substitutional F at the O site in a-InGaZnO with In:Ga:Zn = 1:2:1, at an O site originally bonded to Ga at 1.86 Å, In at 2.06 Å, In at 2.16 Å, Fermi level at the conduction band minimum, against ½F2 and ½O2
functional: HISS
remark: a learned potential made the glass; not checked against measurements; one site in one model; may include the glass's own relaxation; the ion has left its site, so it's more like an interstitial near a neutral vacancy
E_f (q = -1): -0.20 eV

elementary step BHN(C(CH3)(NCH(CH3)2))(CH(CH3)2)* → BH* + iPr-AMD* over Cu(111), iPr-amd: N,N'-diisopropylacetamidinate
functional: RPBE//rev-vdW-DF2
reaction barrier measured from the adsorbed reactant: 1.60 eV

monoclinic HfO2, C–Zr defect pair (C_O–Zr_Hf), charge -2, on the O site with 4 Hf at 2.14 to 2.25 Å, atom: Zr with 6 O at 2.09 to 2.29 Å and 1 C at 2.10 Å, part of the defect
functional: r2SCAN ΔSCF
remark: such values missed their lab check, which had only other elements; less sure, as charge may have moved towards the hole
Zr 3d XPS chemical shift vs. Zr on the Hf site (q = 0): -1.71 eV
Zr 3d XPS shift due to final-state effects (referenced to zirconium substituting for hafnium in the 0 charge state): -0.38 eV

amorphous indium zinc oxide with an atomic In:Zn ratio of 1:2, O atom (neighbours Zn at 1.96 Å (which has 4 O), Zn at 2.01 Å (4 O), In at 2.09 Å (4 O), In at 2.35 Å (5 O); 2.66 Å from the defect) at an O vacancy (charge +1; the missing O was bonded to 2 In and 2 Zn; nearest metals In at 2.0 Å, Zn at 2.1 Å, In at 2.2 Å, Zn at 2.9 Å and Zn at 3.5 Å)
functional: LAK on r2SCAN geometries
remark: a learned potential made the glass; it may ionize in a larger cell; this form is never the stable one in HSE06
s contribution to the local spin moment in the PAW sphere: 0.006 electrons
on-site p spin magnetisation within the PAW radius: 0.042 electrons

α-cristobalite SiO2(101) surface with 4.9 single silanol groups per nm², surface O atom (bonded to H and Si, and to La of the adsorbate; 0.1 Å above the adsorbate-free surface's top heavy atom) beside intact adsorbed La(iPrCp)3, coverage 0.61 per nm²
functional: r2SCAN+rVV10
O-H bond distance: 0.97 Å
O-Si bond distance: 1.65 Å
O–La bond length to the adsorbate: 2.68 Å

perovskite SrTiO3 with 2 Al for Ti and 1 O vacancy in 8 formula units, lowest arrangement found, stress-free, space group Amm2
functional: r2SCAN+rVV10
remark: not checked against measurements; its symmetry isn't settled
mean bond distance around Sr: 2.731 Å
minimum bond length around Sr: 2.669 Å
Sr effective coordination number: 11.4
maximum Sr displacement from the ideal position: 0.03 Å
mean bond distance around Ti: 1.948 Å
minimum bond length around Ti: 1.921 Å

substitutional F at the O site in low-density amorphous InGaZnO4 (ρ = 4.75 g/cm³), at an O site originally bonded to Zn at 2.06 Å, In at 2.07 Å, In at 2.09 Å
functional: DD-PBE0
remark: a learned potential made the glass; not checked against measurements; one site in one model
(-1/+1) CTL below the CBM: 0.65 eV

NbAs in I4_1md, freestanding (100) thin film (t = 1.21 nm), 7 atomic layers, 300 K, current along [010]
functional: PBEsol + non-self-consistent spin-orbit coupling on rescaled r2SCAN geometries
remark: not checked against measurements; functionals differ widely on its moments
ballistic conductance per unit width for a Fermi level shift of -0.2 eV: 5.02 G₀/nm
ballistic conductance per unit width for a Fermi level shift of -0.1 eV: 5.33 G₀/nm
ballistic conductance per unit width for a Fermi level shift of +0.1 eV: 2.93 G₀/nm
ballistic conductance per unit width for a Fermi level shift of +0.2 eV: 2.69 G₀/nm

the aqueous cleavage of the Si-C bond of SiF3-CH3 (a cluster model of a low-k organosilicate) by water, 3 further explicit waters, in pure water, associative path
functional: PBE0-D3(BJ)/SMD//B3LYP-D4
remark: this method missed its lab check; the change with temperature is unreliable
base-10 logarithm of the per-bond Eyring rate (s⁻¹) in neat water at 80 °C: -10.4
base-10 logarithm of the per-bond Eyring rate (s⁻¹) in neat water at 160 °C: -7.7

aqueous Ge-O scission with the HF/H3O⁺ pair as the etchant (Ge(OH)3-OGeH3 cluster for GeO2), 3 further explicit waters, etchant at 1 mol/L, its parts already together, associative path
functional: ωB97M-V/SMD//B3LYP-D4
remark: this method missed its lab check
electronic energy of the product complex relative to the isolated reactants: -61.4 kJ/mol

HF attack on an InCl2(H2O)-AsH2 cluster representing InAs with In–As bond rupture in aqueous medium, 3 further explicit waters, etchant at 1 mol/L, a path on which the metal first binds the new group
functional: ωB97M-V/SMD//B3LYP-D4
remark: this method missed its lab check; includes the metal's uptake of water; the metal may hold too few waters
Gibbs free energy of association of the separated reactants into the reactant complex at 25 °C: 14.4 kJ/mol
activation free energy ΔG‡ from the isolated reactants to TS1 at 25 °C (H transfer with formation of the In-F bond): 30.0 kJ/mol
ΔG for forming the first intermediate, with the bond unbroken and a new non-water ligand on the metal, from the separate reactants at 25 °C: 16.6 kJ/mol
G(TS2) − G(separated reactants) for H transfer at 25 °C: 69.1 kJ/mol
ΔG(separated reactants → Int2) at 25 °C, with the bond still intact and a new ligand other than water on the metal: 16.0 kJ/mol
ΔGPC relative to isolated reactants (T = 25 °C): 19.0 kJ/mol

WC in P-6m2, vacancy-mediated Mg diffusion, on W's site, paired with a vacancy of W
functional: PBEsol on r2SCAN geometries
remark: not checked against measurements; may not be converged with the cell's size
solute–vacancy binding energy (positive = attractive): 0.66 eV

the reaction CH3CHC* → CH2CHC* + H* on Ru(10-11)
functional: r2SCAN+rVV10//rev-vdW-DF2
remark: the same calculation in rev-vdW-DF2 missed its lab check
reaction barrier measured from the adsorbed reactant: 0.22 eV

C3H3N2(1−) (solvent: water), singlet; ligand, in any protonation state: imidazole
functional: ωB97M-V/SMD//B3LYP-D4 with no outer waters
highest occupied molecular orbital (HOMO) energy: -7.769 eV
E_LUMO (possibly a diffuse state): 1.489 eV
ΔE_solv (continuum model): -265.9 kJ/mol
dipole moment about the center of mass: 1.73 D

gaseous Se(NHMe), name: (methylamido)selenium
functional: ωB97M-V//ωB97X-D3(BJ)
remark: not checked against measurements
EA (adiabatic): 1.33 eV

HfCl4···SiH3 pre-reaction complex for gas-phase abstraction leading to HfCl3 + SiH3Cl, doublet
functional: ωB97M-V//ωB97X-D3(BJ)
remark: not checked against measurements; strong spin-orbit coupling is left out
ΔH(298 K) relative to separated reactants: -18.0 kJ/mol

pristine Mo(110), reaction Hf(MeCp)2Me(OMe) → Hf(MeCp)2Me* + OMe* (Hf(MeCp)2Me(OMe) = methoxo(methyl)bis(methylcyclopentadienyl)hafnium), 1.12 nm² cell
functional: optB88-vdW//r2SCAN+rVV10
remark: r2SCAN+rVV10 missed its lab check on barriers; a higher saddle may lie on the way; crowded by its periodic images; the adsorbed molecule has a nearly broken bond
energy barrier with respect to the adsorbed state: 0.71 eV

non-crystalline In–Ga–Zn oxide with [In]:[Ga]:[Zn] = 4:2:3, O atom (bonded to 2 In and 2 Ga; 3.08 Å from the defect) at an O vacancy holding one H (charge -1; as H on metal; the missing O was bonded to 1 In, 1 Ga and 1 Zn; nearest metals Zn at 1.8 Å, In at 1.8 Å, In at 2.8 Å, In at 2.9 Å and Ga at 3.1 Å)
functional: r2SCAN
remark: not checked against measurements; a learned potential made the glass; metals trap two of the electrons, and in HSE06 such forms are almost never as stable as charge +1; without the cell's charged background, about 0.2 eV higher per unit of positive charge; with the core hole its sign may differ
initial-state O 1s core-level shift (CLS) from the mean O binding energy in the defect-free film: 0.68 eV
initial-state chemical shift of the O 1s XPS binding energy from the same atom's defect-free value: 0.12 eV

product complex of the gas-phase protolysis Sc(N(CH3)2)3 + HCl → Sc(N(CH3)2)2Cl + HN(CH3)2, singlet
functional: ωB97X-D3(BJ)
scandium–nitrogen distance for the bond that the reaction cleaves: 2.28 Å
Sc–N Mayer BO (bond cleaved in the reaction): 0.37
hydrogen–chlorine distance for the bond that the reaction cleaves: 3.41 Å
H–Cl Mayer BO (bond cleaved in the reaction): 0.00
Sc–Cl separation for the bond created by the reaction: 2.38 Å
Mayer bond order of the Sc–Cl bond formed in the reaction: 0.94

gaseous TaO(OH)3, name: trihydroxooxotantalum
functional: ωB97M-V without VV10//ωB97X-D3(BJ)
remark: not checked against measurements
mean static electronic polarizability volume α′: 7.92 Å³

Rh(cyclo[CCHCHCHCH])(C2H4)2 adsorbed on Al/Rh-terminated RhAl(110)
functional: rev-vdW-DF2
remark: this method missed its lab check
ΔEf (vs. Rh(s), CH4(g), H2(g)): 9.07 eV

zinc-blende SiGe in F-43m, interstitial F next to interstitial O, an ordered alloy, in its lowest form at each charge
functional: HSE06
remark: not checked against measurements
trace of the relaxation volume tensor for q = +1, EF at the VBM: 23.4 Å³
charge-state +1 relaxation volume, Fermi level pinned to the conduction band edge: 20.6 Å³
min. slope of formation energy vs. (001) biaxial tensile strain across orientational variants of the defect, q = +1, EF = VBM: -168 meV/%
upper bound over defect orientations of the formation energy change per unit tensile biaxial strain in the (001) plane, charge +1, Fermi level at VBM: -146 meV/%
strain sensitivity of the defect formation energy under [110] uniaxial tensile stress, signed minimum over orientations (q = +1, Fermi level at VBM): -120 meV/%
formation energy change per unit tensile strain under [110] uniaxial stress, highest value over orientations, q = +1, EF at the valence band maximum: -21 meV/%

an isolated pair of neutral He and Be atoms, lowest electronic state found
functional: scalar-relativistic r2SCAN
energy gap between the two lowest electronic configurations found at 0.9 Å: 0.07 eV
energy gap between the two lowest electronic configurations found at 1 Å: 0.04 eV
energy gap between the two lowest electronic configurations found at 1.1 Å: 0.18 eV
energy gap between the two lowest electronic configurations found at 1.2 Å: 0.35 eV
energy gap between the two lowest electronic configurations found at 1.3 Å: 0.54 eV
energy gap between the two lowest electronic configurations found at 1.4 Å: 0.74 eV

MoP in P-6m2, freestanding (0001) thin film (t = 1.75 nm), 11 atomic layers, both faces P-terminated
functional: PBEsol on rescaled r2SCAN geometries
remark: this method missed its lab check on elements' work functions
work function: 5.51 eV